DFT results

crystal	case	method	remark	Si 2p3/2 BE shift from Si with 4 bonded I neighbors in SiI4 vapor [eV]	Si 2p3/2 CLS in the initial-state approximation, relative to Si bonded to 4 I in an isolated SiI4 molecule [eV]	Si 2p3/2 final-state shift (screening part only) vs. Si bonded to 4 I in SiI4(g) [eV]
hydroxylated m-HfO2(-111) slab with 2.3 singly coordinated and 2.3 bridge-bonded OH groups per nm² of surface	Si atom (in I3Si; bonded to 3 I, and to O of the surface) of reacted SiI4 (split into I3Si (on Hf and O) and I (on Hf)), adsorption density 0.76 nm⁻²	r2SCAN ΔSCF on r2SCAN+rVV10 geometries	not checked against measurements; other products may be lower	-0.99	-0.27	-0.72